Calculated properties

Crystal, Symmetry, Method, Density of states within about 0.2 eV of the Fermi level [states/eV per atom], Spin polarisation near the Fermi level [%], Largest spin moment on one atom [μB]
Ge2V2Te5, "P-3m1, trigonal", r2SCAN meta-GGA, 0.641, 90.36, 2.252